DFT results

Within HSE06, an isolated sheet of tungsten disulfide is found to have an ionization potential of 6.12 eV.
A (110) film of BN (about 8 Å thick) was studied in LDA, where its ionization potential equals 6.90 eV.
Within LDA, the (1 0 0) ordered Mg0.6Zn0.4O surface (No. 12) (17.3 Å film) is found to have an ionization potential of 4.25 eV.
Within PBEsol, the (1 1 0) β-mercury sulfide surface (6.2 Å film) is found to have an ionization potential of 5.51 eV. As measured, HgS (phase not stated) has an ionisation energy of 5.9 eV (photoelectric threshold).
The (100) surface of Ga2Al3As5 (Imm2) (4.1 Å film) was studied in PBE, where its ionization potential equals 5.47 eV.
Within PBEsol, the (1 1 0) YScInN3 surface (No. 107) (7.0 Å film) is found to have an ionization potential of 3.75 eV.
the (0 0 1) aluminum tantalate surface (No. 13) (7.3 Å film) was studied in HSE06@PBE, where its ionization potential equals 7.85 eV.
Within r2SCAN, the (1 1 0) zinc-blende aluminum arsenide surface (10.0 Å film) is found to have an ionization potential of 5.62 eV. When AlAs (F-43m) is measured, the ionisation energy is 6 eV.
the (1 0 0) ordered Hf0.5Zr0.5O2 surface (No. 59) (3.6 Å film) was studied in r2SCAN, where its ionization potential equals 6.39 eV.
Within PBE, the (110) surface of zinc-blende SiGe (F-43m) (4.0 Å film, hydrogen-capped) is found to have an ionization potential of 5.04 eV.
Within PBEsol, the (1 0 0) theta-aluminum oxide surface (5.7 Å film) is found to have an ionization potential of 7.03 eV.
Within HSE06@PBE, the (10-10) wurtzite aluminum nitride surface (No. 186) (10.8 Å film) is found to have an ionization potential of 6.58 eV. In the lab, AlN (P63mc) shows an ionisation energy of 9.5 eV (air-exposed epitaxial film, unchanged after sputter and anneal, synchrotron ARUPS).
Within PBEsol, the (0 0 1) CsGaS2-mC16 surface (No. 15) (5.5 Å film) is found to have an ionization potential of 4.71 eV.
Within PBE, an isolated sheet of In3Ga3S3TeSe2 (remark: doubtful) is found to have an ionization potential of 5.69 eV.
Within PBE, an isolated sheet of ordered W0.5Mo0.5O3 (No. 6) (1 layer) (remark: doubtful) is found to have an ionization potential of 8.10 eV.
Within HSE06@PBE, the (1 0 0) Pb3Se2Te surface (No. 71) (8.9 Å film) is found to have an ionization potential of 4.90 eV.